Calculated properties

transition-state theory on rev-vdW-DF2//r²SCAN+rVV10 gives the etch step (*Si)(*SiH)2Si(OH) + H2O(g) → (*SiH)2Si(OH)2 + *SiH (H2O breaking the Si-Si back bond) on Si(110), with one H on each top Si atom (1.25 nm² cell) (remark: r2SCAN+rVV10 missed its lab check on barriers) a log10 of the elementary-step rate per free surface site in s⁻¹ from the gas at p = 1 Torr and T = 25 °C of -16.1, a log10 of the elementary-step rate per free surface site in s⁻¹ from the gas at p = 1 Torr and T = 250 °C of -8.0, a log10 of the elementary-step rate per free surface site in s⁻¹ from the gas at p = 1 Torr and T = 600 °C of -3.7, a log10(k/s⁻¹) for barrier crossing from the adsorbed state at 25 °C of -11.8, a log10(k/s⁻¹) for barrier crossing from the adsorbed state at 250 °C of -1.6 and a log10(k/s⁻¹) for barrier crossing from the adsorbed state at 600 °C of 3.8.

scalar-relativistic CCSD(T) predicts that an isolated neutral Ge–Pd atom pair (lowest-energy state found, zero impact parameter, as a function of c.m. collision energy) (remark: not checked against measurements) has a distance of closest approach at 1 eV of 1.728 Å, a distance of closest approach at 3 eV of 1.663 Å, a distance of closest approach at 10 eV of 1.524 Å, a distance of closest approach at 30 eV of 1.339 Å, a distance of closest approach at 100 eV of 1.102 Å and a distance of closest approach at 300 eV of 0.868 Å.

PBEsol on HSE06 geometries gives Zr on Al's site in alpha-Al2O3 [R-3c] (charge -1, spin 1, about C3 symmetry, nucleus: Al with 6 O at 1.84 to 1.97 Å, 4.76 Å from the atom with the most spin, mean of 3 alike) a Voronoi spin population of the atom of 0.003 electrons.

r²SCAN predicts that heavily doped InGaZnO₄ (R3m) in which 3.1×10²¹ scandium atoms per cm³ replace 25% of the zinc atoms (gallium and zinc occupying different crystal layers, neutral dopant superlattice, r2SCAN cell parameters of the undoped host, SOC excluded) (remark: not checked against measurements) has a Fermi energy measured from the bottom of the conduction band in the dopant-free host with as many added electrons and a uniform neutralizing background of 1.997 eV.